{"formula": "gas-phase dissociative electron attachment e⁻ + Ni(MeCp)F → NiF + MeCp⁻", "xc": "ωB97M-V//ωB97X-D3(BJ)", "remark": "not checked against measurements", "thermochemical onset at 0 K [eV]": 1.88}
{"formula": "amorphous HfO2 with 6.7×10¹⁴ OH/cm²", "case": "reaction O-[C4H12NSi]* + HfI4 → O-HfI3* + [C4H12NSi]I at a full inhibitor layer of bis(dimethylamino)dimethylsilane (bound by SiMe2(NMe2)2 + H* → SiC4H12N* + C2H7N; 1.7 per nm²), A = 1.19 nm² per cell", "xc": "r²SCAN+rVV10", "remark": "an unconfirmed saddle; one patch of a glass that a learned potential made", "Bader charge on the reacting O atom in the transition state [e]": -1.37, "Bader charge on the reacting Si atom in the transition state [e]": 2.81, "Bader charge on the reacting Hf atom in the transition state [e]": 2.21, "Bader charge on the reacting I atom in the transition state [e]": -0.49}
{"formula": "4H-SiC", "sg": "P63mc", "case": "B on C's site next to interstitial C, in its lowest form at each charge", "xc": "HSE06", "remark": "not checked against measurements", "lowest principal elastic dipole moment at charge -1 and E_F = E_v (positive sign: defect expands the lattice) [eV]": 16.0, "middle of the three eigenvalues of the elastic dipole P, charge state q = -1, Fermi level pinned at the VBM, P > 0 for expansion [eV]": 22.2, "P_max(q = -1, E_F = E_VBM), largest eigenvalue of the elastic dipole tensor (positive = expansion) [eV]": 28.1}
{"formula": "clean (010)-oriented α-MoO3 slab", "case": "ligand transfer O* + NbCl5 → O-NbCl4* + Cl*, which hands Cl to a top Mo atom (originally bonded to 6 O), surface area of 1.29 nm² per cell", "xc": "rev-vdW-DF2//r²SCAN+rVV10", "remark": "not checked against measurements; other bonds change too; the slab may be too thin", "ΔE (separated reactants → product, best site) [eV]": 0.42}
{"formula": "rhombohedral perovskite AlLaO3", "case": "C replacing Al, at the chemical-potential limit giving the lowest formation energy, Δμ(C) = 0 eV, Δμ(Al) = -4.65 eV (elemental references)", "xc": "r²SCAN with HSE06 band edges", "remark": "not checked against measurements", "formation energy E_f of the defect with charge +1 for a Fermi level at the top of the valence band [eV]": 1.07, "formation energy E_f of the defect with charge 0 for a Fermi level at the top of the valence band [eV]": 5.01, "formation energy E_f of the defect with charge -1 for a Fermi level at the top of the valence band [eV]": 9.41, "energy of defect formation with the Fermi level at the gap centre [eV]": 3.73}
{"formula": "amorphous multicomponent oxide with In, Ga and Zn cations in a mole ratio of 2:1:1", "case": "O atom (bonded to 2 In and 1 Zn; 3.54 Å from the defect) at interstitial H (charge +1; as a hydroxyl; nearest metals Ga at 2.5 Å, Zn at 2.6 Å, In at 2.7 Å, Zn at 2.8 Å and In at 3.0 Å)", "xc": "HSE06 on r²SCAN geometries", "remark": "such values missed their lab check; a learned potential made the glass; includes a lasting rearrangement of the glass", "¹⁷O QCC (C_Q) [MHz]": 3.39}
{"formula": "alpha-quartz SiO2", "sg": "P3221", "case": "Cr on Si's site, in its lowest form at each charge", "xc": "HSE06", "remark": "not checked against measurements", "(0/−) CTL above the VBM [eV]": 4.62, "linear pressure coefficient of ε(0/-1) − E_VBM [meV/GPa]": 71, "pressure coefficient of the energy separation from the (0/-1) level up to the CBM [meV/GPa]": 34}
{"formula": "decomposition of surface-bound CCCHCHO to surface-bound CHCHCC and oxygen adatom on Cu(111)", "xc": "RPBE//rev-vdW-DF2", "remark": "not checked against measurements", "ΔE_r (each adsorbed species calculated separately) [eV]": 1.19}
{"formula": "near-interface H interstitial in SiO2/Si(111)", "case": "1.2 Å from interface 2 in a-SiO2, bonded to 1 O for q = +1 and to 1 Si for q = -1", "xc": "HSE06", "remark": "one site in one model; this method missed its lab check; includes rebonding", "configuration coordinate displacement ΔQ for the +1/-1 transition [amu^½ Å]": 8.1}
{"formula": "decomposition of surface-bound CH3CH to surface-bound CH2CH and hydrogen adatom on Mo(321)", "xc": "harmonic transition-state theory on rev-vdW-DF2", "remark": "this method missed its lab check on barriers", "log10 of the forward rate constant in s⁻¹ at 200 °C": 11.8, "log10 of the forward rate constant in s⁻¹ at 300 °C": 12.0, "log10 of the forward rate constant in s⁻¹ at 400 °C": 12.2, "log10 of the reverse rate constant in s⁻¹ at 300 °C, per site at unit coverages": 4.0}
{"formula": "the gas-phase dissociative electron attachment e⁻ + BH2(OH) → BH2⁻ + OH", "xc": "B2GP-PLYP-D3(BJ)//ωB97X-D3(BJ)", "remark": "not checked against measurements; a ground state's spin is unsure", "thermochemical onset at 0 K [eV]": 6.27}
{"formula": "pristine TiN(100)", "case": "reaction MoO2Cl2 → MoO2Cl* + Cl* at a full inhibitor layer of 3-hexyne (bound by hexyne → C6H9* + ½ H2; 2.8 per nm²), less one molecule per cell,, A = 1.78 nm², P = 10 Pa", "xc": "transition-state theory on r²SCAN+rVV10", "remark": "not checked against measurements; its electronic state is in doubt; the product can fall back, so it assumes a further step that takes 1 s; with estimated vibrations", "base-10 logarithm of the per-site net rate in s⁻¹ at 250 °C, assuming no competing reactions": -5.9, "base-10 logarithm of the per-site net rate in s⁻¹ at 400 °C, assuming no competing reactions": -4.4, "base-10 logarithm of the per-site net rate in s⁻¹ at 550 °C, assuming no competing reactions": -3.4}